Relaxed structures from a DFT study of interstitial W at the perfect screw dislocation in Si (Fd-3m)

They can include metastable forms and reference structures, such as a clean host or a free molecule. Learned potentials proposed many of the starting structures, and made any amorphous part.

The defect in the dipole's cell (Si576W, charge +1), relaxed in r2SCAN:
577
Lattice="20.3435 -18.8596 1.9249 19.8426 18.8596 -1.9245 0 0 15.3992" pbc="T T T"
Si 28.877 9.843 -0.932
Si 13.284 8.957 -0.701
Si 26.645 9.094 -0.721
Si 13.277 6.602 -0.63
Si 15.505 9.758 -0.571
Si 15.511 12.114 -0.555
Si 24.408 13.018 -0.577
Si 17.764 5.87 -0.463
Si 24.425 5.935 -0.515
Si 19.972 9.038 -0.497
Si 22.191 9.847 -0.534
Si 22.187 12.207 -0.489
Si 17.725 12.928 -0.462
Si 24.423 3.578 -0.359
Si 19.98 6.68 -0.446
Si 22.221 2.766 -0.276
Si 17.794 3.516 -0.314
Si 17.711 15.284 -0.336
Si 19.919 16.104 -0.309
Si 19.864 18.456 -0.064
Si 26.672 -0.378 0.048
Si 15.747 0.361 -0.021
Si 22.279 0.413 -0.033
Si 39.071 0.387 -0.01
Si 13.579 -0.451 0.053
Si 5.596 0.444 0.074
Si 28.792 0.535 0.3
Si 24.645 -3.509 0.404
Si 13.509 -2.81 0.364
Si 5.481 2.787 0.355
Si 34.52 3.476 0.386
Si 32.299 2.669 0.523
Si 11.321 -3.696 0.647
Si 26.866 -2.706 0.553
Si 7.713 3.509 0.607
Si 11.306 -6.015 0.725
Si 7.705 5.882 0.703
Si 29.147 -6.677 0.837
Si 30.003 6.693 0.873
Si 30.015 9.049 0.938
Si 9.92 6.647 1.049
Si 9.922 9.01 0.968
Si 9.049 -6.663 1.054
Si 31.37 -5.928 1.166
Si 27.755 6.017 1.185
Si 12.16 9.746 1.183
Si 25.536 9.869 1.246
Si 31.375 -3.562 1.254
Si 27.739 3.696 1.278
Si 14.407 5.84 1.342
Si 25.539 12.23 1.301
Si 6.762 -2.659 1.377
Si 12.202 2.676 1.351
Si 16.63 6.638 1.435
Si 23.317 6.712 1.421
Si 16.625 8.994 1.375
Si 23.313 9.071 1.378
Si 18.844 9.803 1.426
Si 14.392 12.877 1.356
Si 4.542 -3.479 1.494
Si 33.597 -2.804 1.492
Si 14.424 3.482 1.494
Si 21.1 5.904 1.489
Si 18.838 12.16 1.462
Si 21.054 12.969 1.457
Si 10.287 -0.546 1.604
Si 18.915 2.733 1.649
Si 25.561 2.798 1.557
Si 21.121 3.546 1.637
Si 21.028 15.324 1.594
Si 33.526 -0.452 1.773
Si 23.351 -0.38 1.94
Si 2.205 0.419 1.894
Si 12.408 0.353 1.886
Si 19.004 0.383 1.928
Si 25.515 0.439 1.886
Si 35.737 0.36 1.893
Si 16.795 -0.431 1.967
Si 6.673 -0.335 2.024
Si 19.147 -16.121 2.169
Si 21.359 -15.305 2.194
Si 21.285 -3.539 2.216
Si 16.838 -2.785 2.195
Si 21.341 -12.95 2.331
Si 19.09 -6.699 2.342
Si 14.625 -3.587 2.295
Si 23.496 -2.724 2.268
Si 35.659 2.703 2.257
Si 4.353 3.576 2.281
Si 16.877 -12.219 2.375
Si 23.559 -12.148 2.407
Si 16.873 -9.86 2.427
Si 23.562 -9.791 2.441
Si 19.095 -9.057 2.384
Si 14.634 -5.943 2.426
Si 21.309 -5.894 2.354
Si 14.654 -13.021 2.469
Si 25.791 -6.632 2.515
Si 10.155 -2.768 2.514
Si 12.411 -9.086 2.631
Si 25.782 -8.987 2.578
Si 12.418 -6.737 2.635
Si 28.043 -3.503 2.584
Si 31.16 3.491 2.567
Si 28.027 -5.869 2.701
Si 8.808 2.868 2.655
Si 31.151 5.857 2.712
Si 28.816 0.568 2.799
Si 8.708 0.563 2.93
Si 28.891 9.84 2.917
Si 7.931 -5.853 3.045
Si 11.054 5.845 3.042
Si 32.513 -6.766 3.092
Si 28.916 2.875 3.096
Si 26.656 9.095 3.146
Si 7.944 -3.486 3.157
Si 30.264 -2.803 3.175
Si 11.057 3.48 3.184
Si 13.28 6.627 3.228
Si 26.654 6.743 3.162
Si 13.275 8.988 3.159
Si 24.441 5.936 3.341
Si 15.504 9.764 3.285
Si 22.186 9.843 3.313
Si 15.502 12.117 3.304
Si 24.404 13.007 3.264
Si 34.739 -3.637 3.383
Si 17.754 5.866 3.386
Si 19.972 6.676 3.4
Si 19.967 9.033 3.351
Si 22.184 12.2 3.358
Si 17.716 12.933 3.394
Si 36.937 -2.796 3.526
Si 3.393 -2.714 3.476
Si 15.563 2.696 3.478
Si 17.778 3.509 3.533
Si 24.461 3.578 3.485
Si 17.694 15.29 3.524
Si 22.254 2.768 3.579
Si 19.903 16.106 3.552
Si 3.237 -0.374 3.816
Si 36.914 -0.439 3.757
Si 26.8 -0.326 3.753
Si 15.611 0.354 3.838
Si 32.527 0.352 3.797
Si 39.106 0.382 3.815
Si 19.828 18.455 3.825
Si 13.385 -0.458 3.935
Si 20.141 -0.398 3.882
Si 5.402 0.44 3.896
Si 22.342 0.419 3.873
Si 30.417 -0.584 4.036
Si 22.487 -16.091 4.094
Si 18.03 -15.344 4.132
Si 17.964 -3.566 4.134
Si 20.178 -2.751 4.117
Si 24.652 -3.484 4.249
Si 13.493 -2.803 4.213
Si 5.463 2.798 4.208
Si 34.522 3.481 4.245
Si 18.005 -12.987 4.278
Si 24.68 -12.93 4.335
Si 20.224 -12.179 4.268
Si 20.221 -9.82 4.311
Si 15.76 -6.723 4.338
Si 22.443 -6.655 4.302
Si 17.979 -5.922 4.263
Si 13.538 -12.238 4.442
Si 15.759 -9.081 4.37
Si 22.443 -9.016 4.353
Si 24.666 -5.848 4.398
Si 26.871 -2.662 4.368
Si 32.305 2.679 4.392
Si 26.904 -12.151 4.507
Si 13.54 -9.884 4.508
Si 26.906 -9.797 4.519
Si 11.26 -3.522 4.461
Si 7.65 3.684 4.494
Si 11.267 -5.896 4.56
Si 7.663 6.002 4.569
Si 29.145 -6.692 4.689
Si 30.029 6.653 4.711
Si 29.135 -9.049 4.764
Si 9.924 9.02 4.819
Si 30.024 9.02 4.777
Si 9.05 -6.657 4.91
Si 9.916 6.663 4.894
Si 31.399 -6.036 4.999
Si 27.801 5.92 5.03
Si 31.412 -3.72 5.059
Si 27.818 3.561 5.117
Si 12.154 9.769 5.06
Si 25.526 9.882 5.092
Si 6.77 -2.687 5.197
Si 12.211 2.647 5.228
Si 14.406 5.827 5.191
Si 16.625 8.993 5.228
Si 23.309 9.073 5.224
Si 25.528 12.236 5.154
Si 14.384 12.882 5.224
Si 4.549 -3.496 5.334
Si 33.623 -2.889 5.296
Si 14.43 3.465 5.349
Si 21.095 5.907 5.334
Si 16.628 6.634 5.288
Si 23.31 6.716 5.262
Si 18.846 9.801 5.275
Si 18.842 12.159 5.31
Si 21.061 12.972 5.305
Si 25.608 2.794 5.404
Si 21.039 15.329 5.44
Si 33.743 -0.559 5.547
Si 8.69 0.533 5.452
Si 18.912 2.735 5.49
Si 21.122 3.551 5.474
Si 6.569 -0.365 5.73
Si 35.857 0.347 5.725
Si 18.983 0.384 5.742
Si 16.791 -0.434 5.763
Si 23.557 -0.356 5.805
Si 2.19 0.415 5.803
Si 25.816 0.461 5.756
Si 12.302 0.323 5.88
Si 19.161 -16.128 6.02
Si 21.37 -15.314 6.044
Si 16.831 -2.785 6.032
Si 14.62 -3.592 6.139
Si 21.315 -3.519 6.072
Si 23.537 -2.703 6.129
Si 35.661 2.684 6.106
Si 4.348 3.574 6.14
Si 21.347 -12.958 6.182
Si 16.881 -12.213 6.228
Si 19.102 -9.047 6.237
Si 19.103 -6.689 6.197
Si 21.325 -5.879 6.207
Si 14.661 -13.018 6.328
Si 23.566 -12.154 6.259
Si 16.88 -9.853 6.28
Si 23.563 -9.798 6.291
Si 14.634 -5.947 6.266
Si 25.789 -9.016 6.423
Si 12.41 -6.727 6.436
Si 25.788 -6.653 6.359
Si 28.016 -3.501 6.405
Si 8.817 2.755 6.361
Si 12.409 -9.084 6.451
Si 28.009 -5.868 6.543
Si 10.164 -2.88 6.506
Si 30.388 -0.585 6.491
Si 31.166 3.475 6.451
Si 31.161 5.844 6.573
Si 28.883 9.835 6.742
Si 10.267 -0.574 6.782
Si 7.913 -5.849 6.895
Si 30.258 -2.871 6.888
Si 11.038 5.842 6.884
Si 32.498 -6.737 6.99
Si 7.914 -3.486 7.032
Si 28.947 2.822 7.028
Si 11.025 3.475 7.006
Si 26.648 6.737 6.962
Si 13.28 8.96 7.001
Si 26.652 9.085 6.97
Si 13.274 6.605 7.072
Si 15.502 9.762 7.138
Si 24.409 13.015 7.123
Si 34.714 -3.632 7.249
Si 17.762 5.873 7.237
Si 24.435 5.936 7.173
Si 19.972 9.039 7.202
Si 22.192 9.847 7.164
Si 15.504 12.118 7.159
Si 22.188 12.206 7.21
Si 17.72 12.926 7.242
Si 3.412 -2.716 7.318
Si 32.463 0.2 7.34
Si 15.582 2.703 7.334
Si 24.459 3.582 7.31
Si 19.979 6.681 7.251
Si 36.912 -2.797 7.392
Si 22.249 2.769 7.412
Si 17.792 3.519 7.384
Si 17.701 15.282 7.366
Si 19.91 16.102 7.395
Si 22.318 0.415 7.648
Si 19.848 18.455 7.642
Si 3.371 -0.373 7.674
Si 20.106 -0.401 7.692
Si 36.849 -0.446 7.669
Si 15.74 0.362 7.675
Si 39.043 0.378 7.703
Si 13.574 -0.451 7.75
Si 26.936 -0.276 7.822
Si 5.594 0.445 7.777
Si 22.478 -16.092 7.961
Si 18.027 -15.35 7.979
Si 17.953 -3.562 7.977
Si 20.167 -2.752 7.956
Si 29.145 0.69 8.002
Si 18.004 -12.993 8.128
Si 20.223 -12.18 8.115
Si 17.971 -5.919 8.111
Si 24.694 -3.47 8.104
Si 13.506 -2.81 8.063
Si 32.291 2.389 8.15
Si 5.48 2.788 8.056
Si 34.456 3.399 8.081
Si 24.682 -12.931 8.195
Si 20.224 -9.821 8.16
Si 15.755 -9.078 8.22
Si 22.447 -9.011 8.201
Si 15.752 -6.721 8.188
Si 22.455 -6.649 8.153
Si 24.681 -5.839 8.245
Si 13.532 -12.221 8.292
Si 11.32 -3.697 8.345
Si 26.926 -2.647 8.256
Si 7.712 3.51 8.307
Si 26.898 -12.132 8.405
Si 13.529 -9.859 8.355
Si 26.903 -9.782 8.396
Si 11.307 -6.016 8.421
Si 7.705 5.883 8.403
Si 29.138 -6.676 8.533
Si 29.984 6.705 8.52
Si 29.138 -9.039 8.616
Si 30.01 9.058 8.62
Si 9.051 -6.669 8.743
Si 9.921 6.65 8.749
Si 9.922 9.014 8.666
Si 31.348 -5.904 8.866
Si 31.331 -3.527 8.949
Si 27.765 3.686 8.932
Si 27.747 6.009 8.878
Si 12.157 9.759 8.882
Si 25.542 9.858 8.941
Si 12.202 2.676 9.05
Si 14.408 5.839 9.041
Si 25.543 12.222 8.999
Si 6.762 -2.658 9.075
Si 16.63 6.639 9.137
Si 23.32 6.711 9.11
Si 16.625 8.996 9.08
Si 23.316 9.069 9.073
Si 18.845 9.802 9.126
Si 14.379 12.901 9.07
Si 4.544 -3.481 9.194
Si 33.578 -2.869 9.166
Si 25.574 2.816 9.247
Si 14.424 3.482 9.193
Si 21.103 5.904 9.183
Si 18.839 12.158 9.162
Si 21.055 12.968 9.156
Si 10.287 -0.547 9.303
Si 18.919 2.733 9.34
Si 21.13 3.546 9.322
Si 21.029 15.322 9.292
Si 33.429 -0.546 9.384
Si 25.556 0.456 9.546
Si 23.382 -0.377 9.622
Si 35.645 0.342 9.593
Si 2.193 0.418 9.598
Si 12.407 0.354 9.585
Si 19 0.383 9.608
Si 16.791 -0.432 9.657
Si 6.676 -0.334 9.723
Si 19.137 -16.129 9.88
Si 21.351 -15.31 9.901
Si 21.292 -3.538 9.911
Si 16.837 -2.785 9.889
Si 21.337 -12.954 10.034
Si 19.09 -6.705 10.041
Si 14.623 -3.587 9.992
Si 23.506 -2.722 9.958
Si 35.609 2.686 9.961
Si 4.353 3.576 9.982
Si 16.854 -12.247 10.076
Si 23.557 -12.149 10.108
Si 16.864 -9.879 10.127
Si 23.562 -9.79 10.142
Si 19.088 -9.066 10.084
Si 14.633 -5.942 10.123
Si 21.31 -5.895 10.052
W 30.837 1.361 10.094
Si 14.628 -13.077 10.161
Si 25.794 -6.626 10.215
Si 10.155 -2.769 10.213
Si 12.411 -9.086 10.324
Si 25.783 -8.983 10.278
Si 12.417 -6.737 10.333
Si 28.042 -3.494 10.283
Si 28.031 -5.864 10.405
Si 8.81 2.869 10.354
Si 31.103 6.017 10.419
Si 30.969 3.716 10.532
Si 8.711 0.564 10.629
Si 28.884 9.843 10.608
Si 7.932 -5.858 10.736
Si 11.056 5.847 10.74
Si 32.504 -6.748 10.788
Si 26.655 9.085 10.848
Si 7.945 -3.49 10.853
Si 30.244 -2.767 10.92
Si 28.705 0.555 10.911
Si 28.787 2.948 10.9
Si 11.059 3.481 10.883
Si 13.281 6.628 10.925
Si 26.651 6.727 10.864
Si 13.277 8.99 10.853
Si 24.431 5.94 11.038
Si 19.97 9.031 11.049
Si 15.503 9.774 10.988
Si 22.19 9.839 11.011
Si 15.498 12.132 11.008
Si 24.407 13.004 10.961
Si 34.714 -3.602 11.104
Si 17.757 5.862 11.083
Si 19.975 6.674 11.097
Si 22.187 12.197 11.056
Si 17.717 12.935 11.092
Si 36.923 -2.795 11.228
Si 3.394 -2.715 11.174
Si 15.566 2.695 11.174
Si 17.782 3.506 11.227
Si 24.453 3.585 11.172
Si 17.696 15.293 11.219
Si 19.906 16.106 11.248
Si 22.247 2.769 11.269
Si 3.241 -0.375 11.512
Si 26.656 -0.388 11.497
Si 36.863 -0.441 11.451
Si 32.519 0.287 11.484
Si 15.613 0.353 11.533
Si 22.312 0.417 11.533
Si 39.07 0.381 11.514
Si 19.83 18.457 11.51
Si 13.386 -0.458 11.632
Si 20.119 -0.403 11.559
Si 5.406 0.44 11.593
Si 22.486 -16.093 11.797
Si 17.995 -15.363 11.838
Si 17.958 -3.57 11.828
Si 20.171 -2.756 11.808
Si 13.492 -2.803 11.911
Si 5.468 2.798 11.906
Si 34.44 3.457 11.94
Si 17.987 -13.003 11.979
Si 24.682 -12.93 12.034
Si 20.21 -12.19 11.967
Si 20.212 -9.831 12.01
Si 15.756 -6.726 12.035
Si 22.434 -6.665 12.002
Si 17.975 -5.926 11.96
Si 24.629 -3.501 11.951
Si 30.375 -0.621 12
Si 13.54 -12.241 12.133
Si 15.753 -9.085 12.067
Si 22.435 -9.025 12.052
Si 24.657 -5.862 12.099
Si 26.853 -2.708 12.083
Si 26.905 -12.149 12.206
Si 13.532 -9.883 12.206
Si 26.908 -9.794 12.219
Si 11.259 -3.522 12.16
Si 32.189 2.677 12.189
Si 7.654 3.685 12.193
Si 11.265 -5.896 12.258
Si 7.666 6.004 12.267
Si 29.15 -6.687 12.39
Si 29.983 6.707 12.441
Si 29.139 -9.046 12.464
Si 9.928 9.022 12.518
Si 30 9.058 12.491
Si 9.046 -6.655 12.605
Si 9.919 6.664 12.594
Si 31.402 -6.022 12.704
Si 31.419 -3.7 12.774
Si 27.771 5.909 12.759
Si 12.16 9.767 12.756
Si 25.525 9.882 12.792
Si 6.773 -2.69 12.895
Si 12.214 2.647 12.927
Si 27.734 3.534 12.931
Si 14.408 5.826 12.888
Si 16.628 8.988 12.922
Si 23.309 9.072 12.926
Si 25.528 12.235 12.853
Si 14.383 12.916 12.925
Si 4.552 -3.498 13.031
Si 33.602 -2.809 13.028
Si 14.434 3.464 13.047
Si 21.094 5.906 13.034
Si 16.631 6.63 12.984
Si 23.309 6.715 12.966
Si 18.848 9.8 12.973
Si 18.845 12.159 13.006
Si 21.064 12.971 13.002
Si 8.693 0.533 13.15
Si 25.527 2.785 13.126
Si 21.043 15.328 13.135
Si 18.909 2.733 13.187
Si 21.118 3.55 13.172
Si 6.573 -0.367 13.427
Si 33.688 -0.438 13.358
Si 18.981 0.381 13.435
Si 25.641 0.441 13.44
Si 35.851 0.371 13.442
Si 16.789 -0.435 13.46
Si 23.434 -0.382 13.488
Si 2.193 0.416 13.493
Si 12.307 0.323 13.58
Si 19.15 -16.129 13.718
Si 21.363 -15.317 13.742
Si 16.83 -2.787 13.73
Si 14.618 -3.593 13.837
Si 21.287 -3.537 13.769
Si 23.501 -2.725 13.825
Si 35.647 2.707 13.789
Si 4.351 3.574 13.836
Si 21.344 -12.96 13.879
Si 16.858 -12.229 13.925
Si 19.089 -9.06 13.936
Si 19.088 -6.701 13.895
Si 21.309 -5.894 13.905
Si 14.63 -13.038 14.03
Si 23.564 -12.157 13.957
Si 16.865 -9.866 13.979
Si 23.561 -9.8 13.99
Si 14.632 -5.948 13.964
Si 25.789 -9.018 14.122
Si 12.406 -6.726 14.136
Si 25.786 -6.656 14.06
Si 28.017 -3.506 14.121
Si 8.819 2.755 14.06
Si 12.401 -9.084 14.153
Si 28.013 -5.875 14.247
Si 10.165 -2.88 14.206
Si 31.073 3.515 14.179
Si 31.115 5.877 14.287
Si 30.429 -0.584 14.446
Si 10.27 -0.574 14.482
Si 7.915 -5.852 14.597
Si 30.272 -2.901 14.63
Si 11.039 5.842 14.583
Si 32.509 -6.74 14.684
Si 7.915 -3.488 14.732
Si 11.027 3.475 14.705
Si 26.634 6.746 14.682
Si 28.892 2.762 14.821
Si 34.715 -3.583 14.962
Si 3.415 -2.716 15.014
Si 15.583 2.703 15.035
Si 36.927 -2.786 15.088
Si 32.451 0.357 15.248
Si 3.373 -0.372 15.366
Si 20.079 -0.406 15.4
Si 36.887 -0.436 15.361
Si 22.481 -16.09 15.655
Si 18.02 -15.339 15.672
Si 17.945 -3.566 15.678
Si 20.156 -2.757 15.659
Si 18.002 -12.985 15.822
Si 20.222 -12.181 15.811
Si 17.965 -5.924 15.811
Si 24.683 -12.93 15.893
Si 20.218 -9.825 15.857
Si 15.747 -9.084 15.919
Si 22.439 -9.022 15.9
Si 15.745 -6.725 15.887
Si 22.437 -6.666 15.851
Si 24.659 -5.867 15.945
Si 13.511 -12.23 15.996
Si 26.899 -12.132 16.104
Si 13.518 -9.864 16.055
Si 26.905 -9.782 16.096
Si 29.142 -9.041 16.315
